Computed values

When V(S)⁰ (next to 1 Cd and 3 Zn) in ZnCd₂SSe₂ (#156) (36-atom cell, from the pure elements) is calculated with r2SCAN+SOC (remark: doubtful: it includes the strain energy of another functional's geometry), the defect formation energy is 3.15 eV.

When a neutral As-on-Al antisite (site 1 of 4) in GaAl7As8 (Amm2) (64-atom cell, from the pure elements) is calculated with HSE06 (remark: doubtful: it includes the strain energy of another functional's geometry), the defect formation energy is 2.79 eV.

We ran r2SCAN on V(Pd)⁰ (next to 2 Fe, 8 Pd and 2 Ti) in Pd₁₂FeTi₃ (#187) (48-atom cell, from the pure elements) (remark: doubtful: it includes the strain energy of another functional's geometry) and found that its defect formation energy is 1.75 eV.

We ran PBEsol on a neutral Ga vacancy in In2GaN3 (C2221) (24-atom cell, from the pure elements) and found that its defect formation energy is 7.67 eV.

When V(Si)⁰ (site 9 of 9) in Ge₄Si₉C (#8) (28-atom cell, from the pure elements) is calculated with PET-OMat-S (machine-learned potential), the defect formation energy is 2.87 eV.

When V(Ge)⁰ (site 2 of 2) in Ge₃Si₅ (#115) (32-atom cell, Ge-rich) is calculated with r2SCAN, the defect formation energy is 3.83 eV.

We ran PET-MAD-S 1.6+D3(BJ) (machine-learned potential) on V(As)⁰ (site 1 of 3) in Ga₃In₃N₂As₄ (#8) (36-atom cell, from the pure elements) and found that its defect formation energy is 2.31 eV.

When V(O)⁰ (site 3 of 4) in Zn₆CdO₇ (#44) (28-atom cell, from the pure elements) is calculated with r2SCAN, the defect formation energy is 3.58 eV.

When Fe(Pt)⁰ (site 4 of 5) in In₃Pt₁₂Fe (#123) (32-atom cell, from the pure elements) is calculated with PET-OMat-S (machine-learned potential), the defect formation energy is 0.11 eV.

When V(Ta)⁰ (14-fold site) in WTa₈ (#139) (27-atom cell, W-rich) is calculated with optB88-vdW (remark: doubtful: it includes the strain energy of another functional's geometry), the defect formation energy is 3.55 eV.

When a neutral Zr vacancy (7-fold site) in Zr5Pb3Te (P63/mcm) (36-atom cell, from the pure elements) is calculated with r2SCAN+SOC (remark: doubtful: it includes the strain energy of another functional's geometry), the defect formation energy is 1.28 eV.

When a neutral In vacancy (site 1 of 3) in Au4In3Sn2Sb (P3m1) (30-atom cell, from the pure elements) is calculated with PET-OMAD-S (machine-learned potential), the defect formation energy is 0.90 eV.